Calculated properties

Compound; Symmetry; System; Functional; Remark; Result
NiClI; R3m, no. 160; 2D form, N = 3 layers; PBE+D3(BJ); -; "mean NN distance 2.535 angstrom; distance between the outermost atomic planes 14.97 angstrom; avg. interlayer spacing 6.069 angstrom"
CuO; P42/mmc; (101) surface, 7.7 Å film; GGA-PBE; -; "mean NN distance 1.891 angstrom; slab thickness d between the centres of the outermost atoms 6.232 angstrom; shortest interatomic distance 1.854 angstrom"
beta-InSe; -; 2D form, N = 3 layers; PBE+D3(BJ); -; "mean NN distance 2.655 angstrom; distance between the outermost atomic planes 22.11 angstrom; avg. interlayer spacing 8.370 angstrom"
Sn3SeTe2; P-3m1; (11-20) surface, 8.9 Å film; GGA-PBE; -; "mean NN distance 2.900 angstrom; slab thickness d between the centres of the outermost atoms 6.934 angstrom; shortest interatomic distance 2.800 angstrom"
tantalum vanadium carbide Ta₂VC₃; Immm, no. 71; (001)-oriented surface, 13.8 Å slab; GGA-PBEsol; -; "mean NN distance 2.126 angstrom; slab thickness d between the centres of the outermost atoms 12.25 angstrom; shortest interatomic distance 2.057 angstrom"
intermetallic In₆Al(100) slab; C2/m, no. 12; 11.7 Å slab; GGA-PBE; -; "mean NN distance 3.132 angstrom; slab thickness d between the centres of the outermost atoms 9.758 angstrom; shortest interatomic distance 3.011 angstrom"
wurtzite MgSe(112̄0) slab; -; 8.4 Å slab; r²SCAN; -; "mean NN distance 2.514 angstrom; slab thickness d between the centres of the outermost atoms 6.628 angstrom; shortest interatomic distance 2.488 angstrom"
Mo3CrN4; P-3m1; (10-10) surface, 4.9 Å film; GGA-PBE; doubtful; "mean NN distance 2.044 angstrom; slab thickness d between the centres of the outermost atoms 4.135 angstrom; shortest interatomic distance 1.927 angstrom"
3R-NbS₂; -; 2D form, 1L nanosheet; rev-vdW-DF2; -; "mean NN distance 2.477 angstrom; distance between the outermost atomic planes 3.131 angstrom; lattice parameter a 3.325 angstrom"
intermetallic Ni₃Al₄(001) slab; C2/m, no. 12; 4.6 Å slab; GGA-PBE; -; "mean NN distance 2.375 angstrom; slab thickness d between the centres of the outermost atoms 2.980 angstrom; shortest interatomic distance 2.362 angstrom"
C40 TaSi₂(0001) slab; -; 4.4 Å slab; LDA; -; "mean NN distance 2.539 angstrom; slab thickness d between the centres of the outermost atoms 2.385 angstrom; shortest interatomic distance 2.539 angstrom"
gadolinium gallium oxide GdGaO₃; C2/m, no. 12; (001)-oriented surface, 5.8 Å slab; GGA-PBEsol; -; "mean NN distance 1.912 angstrom; slab thickness d between the centres of the outermost atoms 4.982 angstrom; shortest interatomic distance 1.776 angstrom"
palladium sulfide PdS₂; Pbca, no. 61; (100)-oriented surface, 8.3 Å slab; LDA; -; "mean NN distance 2.134 angstrom; slab thickness d between the centres of the outermost atoms 6.401 angstrom; shortest interatomic distance 2.032 angstrom"
SnGeN₂(010) slab; Ima2, no. 46; 7.7 Å slab; r²SCAN; -; "mean NN distance 1.904 angstrom; slab thickness d between the centres of the outermost atoms 5.910 angstrom; shortest interatomic distance 1.731 angstrom"
intermetallic WMn₂Sn(110) slab; Fm3̄m, no. 225; 6.5 Å slab; GGA-PBE; doubtful; "mean NN distance 2.558 angstrom; slab thickness d between the centres of the outermost atoms 5.095 angstrom; shortest interatomic distance 2.523 angstrom"
magnesium cadmium sulfide MgCdS₂; R3̄m, no. 166; (112̄0)-oriented surface, 7.6 Å slab; r²SCAN; -; "mean NN distance 2.483 angstrom; slab thickness d between the centres of the outermost atoms 5.855 angstrom; shortest interatomic distance 2.420 angstrom"
alpha-NaS; P-62m; (10-10) surface, 17.5 Å film; GGA-PBEsol; -; "mean NN distance 2.471 angstrom; slab thickness d between the centres of the outermost atoms 15.39 angstrom; shortest interatomic distance 2.129 angstrom"
rock-salt TaC(110) slab; -; 9.5 Å slab; GGA-PBE; -; "mean NN distance 2.172 angstrom; slab thickness d between the centres of the outermost atoms 7.934 angstrom; shortest interatomic distance 2.103 angstrom"
marcasite CrSb₂(010) slab; -; 13.5 Å slab; GGA-PBEsol; -; "mean NN distance 2.676 angstrom; slab thickness d between the centres of the outermost atoms 12.58 angstrom; shortest interatomic distance 2.642 angstrom"
NbMoCN(112̄0) slab; P6₃mc, no. 186; 5.9 Å slab; GGA-PBE; -; "mean NN distance 2.070 angstrom; slab thickness d between the centres of the outermost atoms 4.141 angstrom; shortest interatomic distance 1.993 angstrom"
potassium platinum fluoride K₂PtF₆; P3̄m1, no. 164; (101̄0)-oriented surface, 5.1 Å slab; GGA-PBE; -; "mean NN distance 2.146 angstrom; slab thickness d between the centres of the outermost atoms 3.247 angstrom; shortest interatomic distance 1.964 angstrom"
α-LiBO₂(010) slab; -; 8.7 Å slab; r²SCAN; -; "mean NN distance 1.484 angstrom; slab thickness d between the centres of the outermost atoms 6.774 angstrom; shortest interatomic distance 1.313 angstrom"
C54 TiSi₂(010) slab; -; 8.2 Å slab; GGA-PBEsol; -; "mean NN distance 2.496 angstrom; slab thickness d between the centres of the outermost atoms 7.099 angstrom; shortest interatomic distance 2.485 angstrom"
L10 NiPt(110) slab; P4/mmm, no. 123; 5.7 Å slab; GGA-PBEsol; -; "mean NN distance 2.562 angstrom; slab thickness d between the centres of the outermost atoms 3.723 angstrom; shortest interatomic distance 2.545 angstrom"